Computed values

[r2SCAN-D4//ωB97X-D3(BJ)] gas-phase dissociation In(O)Me → InO + CH3 (remark: not checked against measurements): bond dissociation energy at 0 K = 2.15 eV
[PBE0-D3(BJ)//ωB97X-D3(BJ)] dissociation of BOF2 into BF2 and O in the gas phase (remark: not checked against measurements): bond dissociation energy at 0 K = 5.64 eV
[CCSD(T)//ωB97X-D3(BJ)] loss of OH from SiCl2(OH) to give SiCl2 in the gas phase (remark: not checked against measurements): bond dissociation energy at 0 K = 3.54 eV
[PBE0-D3(BJ)//ωB97X-D3(BJ)] the gas-phase dissociation AlMe3(NHMe2) → AlMe3 + HNMe2 (remark: not checked against measurements): bond dissociation energy at 0 K = 1.16 eV
[B2GP-PLYP-D3(BJ)//ωB97X-D3(BJ)] loss of CH3 from HNiPr2 to give CH3CHNHCH(CH3)2 in the gas phase, parent molecule: diisopropylamine (remark: not checked against measurements): bond dissociation energy at 0 K = 3.30 eV
[ωB97M-V//ωB97X-D3(BJ)] the gas-phase dissociation LaCl2(OMe) → LaCl2 + OCH3 (remark: not checked against measurements): bond dissociation energy at 0 K = 5.03 eV
[PBE0-D3(BJ)//ωB97X-D3(BJ)] dissociation of BrCN into CBr and N in the gas phase, parent molecule: cyanogen bromide (remark: not checked against measurements): bond dissociation energy at 0 K = 8.01 eV
[r2SCAN-D4//ωB97X-D3(BJ)] the gas-phase dissociation BH2(NHMe) → BH2 + NHMe (remark: not checked against measurements): bond dissociation energy at 0 K = 5.55 eV
[PBE0-D3(BJ)//ωB97X-D3(BJ)] dissociation of MnO3Cl into MnO3 and Cl in the gas phase (remark: not checked against measurements; the double hybrid and the other functionals disagree): bond dissociation energy at 0 K = 2.30 eV
[r2SCAN-D4//ωB97X-D3(BJ)] loss of O2CH from Ca(O2CH)2 to give Ca(O2CH) in the gas phase (remark: not checked against measurements): bond dissociation energy at 0 K = 5.51 eV
[PBE0-D3(BJ)//ωB97X-D3(BJ)] dissociation of VOBr2 into VOBr and Br in the gas phase (remark: not checked against measurements): bond dissociation energy at 0 K = 3.36 eV
[CCSD(T)//ωB97X-D3(BJ)] dissociation of SeCl2 into SeCl and Cl in the gas phase (remark: not checked against measurements): bond dissociation energy at 0 K = 2.43 eV
[ωB97M-V//ωB97X-D3(BJ)] gas-phase dissociation HfCp2H2 → HfCpH2 + Cp (remark: not checked against measurements): bond dissociation energy at 0 K = 4.92 eV
[CCSD(T)//ωB97X-D3(BJ)] gas-phase dissociation BMeEt → BMe + C2H5 (remark: not checked against measurements): bond dissociation energy at 0 K = 2.92 eV
[ωB97M-V//ωB97X-D3(BJ)] the gas-phase dissociation BiF5 → BiF4 + F (remark: not checked against measurements; unsure, as CCSD(T) disagrees): bond dissociation energy at 0 K = 2.51 eV
[r2SCAN-D4//ωB97X-D3(BJ)] gas-phase dissociation Te(NHMe)2 → Te(NHMe) + NHMe (remark: not checked against measurements): bond dissociation energy at 0 K = 1.79 eV